Computed values

monoclinic PtPd$_2$Ni$_6$ (C2/m, no. 12) by DFT (PBEsol) => cell volume per atom 12 A^3/atom
rhombohedral SnSi$_8$C (R3m, no. 160), at p = 6 GPa by DFT (PBEsol) => cell volume per atom 18 A^3/atom
tetragonal Ba$_2$YTaO$_6$ (P4/mmm, no. 123) by DFT (PBEsol) => cell volume per atom 15 A^3/atom
tetragonal Sr$_2$Au$_3$ZnGa$_4$ (P$\bar{4}$m2, no. 115) by PET-OMat-S (machine-learned potential) => cell volume per atom 22 A^3/atom
trigonal ordered In$_{0.25}$Ga$_{0.75}$As$_{0.25}$Sb$_{0.75}$ (P3m1, no. 156) by DFT (PBEsol) => cell volume per atom 29 A^3/atom
CuIn3As2S2 (P-4m2) by DFT (PBEsol) => cell volume per atom 24 A^3/atom
trigonal Al$_3$P$_2$As (P3m1, no. 156), at p = 2 GPa by DFT (PBEsol) => cell volume per atom 21 A^3/atom
tetragonal Rb$_3$NbO$_4$ (I$\bar{4}$2m, no. 121), under biaxial strain of +3% in the (100) plane by SevenNet-l3i5+D3(BJ) (machine-learned potential) => cell volume per atom 25 A^3/atom
rhombohedral Cs$_3$MoO$_3$Br$_3$ (R3, no. 146) by PET-MAD-S 1.6+D3(BJ) (machine-learned potential) => cell volume per atom 30 A^3/atom
CdZr2Mo (P4/mmm) by MS-B86bl => cell volume per atom 20 A^3/atom
triclinic ordered InAs$_{0.5}$P$_{0.5}$ (P1, no. 1) by PET-OMat-S (machine-learned potential) => cell volume per atom 28 A^3/atom
hcp Ar (P63/mmc) by DFT-LDA => cell volume per atom 30 A^3/atom
La2NiSb (Pnma) by HSE06 hybrid DFT => cell volume per atom 28 A^3/atom
hexagonal AlB$_2$ (P6/mmm, no. 191), under uniaxial strain of +1% in the [11$\bar{2}$0] direction by r2SCAN+rVV10 => cell volume per atom 9 A^3/atom
cubic TiIrCuIn (F$\bar{4}$3m, no. 216), under biaxial strain of +0.8% in the (111) plane by r2SCAN meta-GGA => cell volume per atom 16 A^3/atom
In4GeBi2Te (I-42m) by DFT (PBEsol) => cell volume per atom 35 A^3/atom